When a C atom (bonded to O and 2 C) of intact adsorbed acetone on HfO$_{2}$($\bar{1}$11) (monoclinic, fluorinated, F coverage 18.3 nm⁻²) (adsorbed at a surface density of 0.76 × 10¹⁴ per cm²) is calculated with r²SCAN on r²SCAN+rVV10 geometries (remark: the surface is metastable, as it has a lower form; a bond of the surface opens; less sure, as electrons probably drifted into a level that the hole pulls down), the Bader charge on C in the core-hole state, including the charge of the hole is -0.06 e and the Bader electrons gained by the adsorbate upon core-hole creation (overestimates the charge transfer) is 0.21.